DFT results

Formula & Symmetry & Method & Remark & Result & experiment \\
\hline
ScFeIr$_6$ & No. 123 & r²SCAN & - & maximum atomic magnetic moment μ$_{max}$ 3.24 μ_B; spontaneous magnetization 0.00 T; abs(P(E$_F$)) 0.0 %; energetic preference for ferromagnetism over the lowest-lying alternative ordering -45.1 meV per magnetic atom & - \\
Sc$_2$CS & No. 194 & r²SCAN & - & calculated density 3.62 g cm⁻³; E$_{compound}$ − E$_{competing}$ phases 6 meV per atom; density of states at the Fermi level 0.01 per eV per atom & - \\
Cs$_2$YbF$_4$ & No. 139 & r²SCAN & the magnetic order is undecided & magnetic moment 0.0 μB/atom & - \\
NaCoBeH$_6$ & No. 156 & PBEsol & - & mean atomic volume 10 Å³/atom & - \\
NaBaSi2O6 & Fm-3m & r²SCAN & - & mean atomic volume 10 Å³/atom & - \\
half-Heusler LiInGe & - & r²SCAN & only rough, in a semimetal & intermediate principal plasma energy normalized to the largest 1 & - \\
YRhPdPb & No. 216 & r²SCAN & - & calculated density 10.83 g cm⁻³; E$_{compound}$ − E$_{competing}$ phases 61 meV per atom; cohesive energy E$_c$ 4.76 eV per atom; density of states at the Fermi level 0.61 per eV per atom & - \\
rutile ZnF$_2$ & No. 136 & GW (G0W0 from r2SCAN) & - & computed energy band gap 8.0 eV & band gap 7.0 eV \\
VAuBe$_4$ & No. 164 & r²SCAN & - & lowest optic-mode frequency ω$_{opt}$,min 116 1/cm; highest zone-centre vibrational wavenumber excluding the longitudinal-optical (LO) shift 736 1/cm; rms vibrational wavenumber 419 1/cm & - \\
KBeAs & No. 12 & HSE06, of the electrons alone, at long wavelengths & - & optical anisotropy Δn 0.654; index of refraction (n) 2.309 & - \\
HoRu2Si2 & #139 & PBEsol, quasi-harmonic to first order & - & average linear thermal expansion coefficient from 300 to 1000 K calculated with PBEsol 7.4 ×10⁻⁶ K⁻¹; α$_L$ (directional mean, 300 K, PBEsol) 6.8 ×10⁻⁶ K⁻¹; GGA-PBEsol mean Grüneisen coefficient at room temperature 1.46; thermal pressure coefficient αK_T at room temperature (PBEsol) 3.35 MPa/K & - \\
Pt$_2$SbTe$_2$ & No. 160 & r2SCAN+rVV10, from the Fermi surface & - & mean plasma frequency 3.15 eV & - \\